First-principles data

near-interface H interstitial in nitrided SiO₂/4H-SiC on the polar faces, depth 0.3 Å in a-SiO₂ from interface 2, C-face 4H-SiC(000-1)/nitrided SiO₂, binds to 1 N in charge state +1 and to 1 C in charge state -1 | DFT-r2SCAN (remark: one site in one model; includes a wider rearrangement of the stack; its rebonding leaves an atom further out short of a bond; the same calculation in HSE06 missed its lab check) | thermodynamic transition level ε(+1/-1) relative to the 4H-SiC valence band maximum: 1.06 eV